Simulation summary

TiRh2Ga (I4/mmm)
functional: PET-OMat-S (machine-learned potential)
volume per atom: 14 A^3/atom

Pd₃In intermetallic (Pm-3m)
functional: optB86b-vdW
frequency of the lowest Γ-point optical mode (negative values denote imaginary frequencies): 121.6 cm-1

AlSiP (R3m), +0.75% equibiaxial strain in (11-20)
functional: LDA
theoretical minimum direct band gap: 1.745 eV

Ca2PdCuP2 (P-6m2)
functional: HSE06
heat of formation: -1.0 eV per atom